HSE run on BaIr2As2 in I4/mmm, (101) surface, 15.4 Å film finished: density of states within about 0.2 eV of the Fermi level = 0.282 states/eV per atom
PBEsol+DMFT run on ilmenite-type zinc metagermanate, Cr at the Zn position, 1 in every 8 substituted finished: largest lasting moment of a d shell in the paramagnet = 3.868 μB, largest instantaneous moment of a d shell = 3.914 μB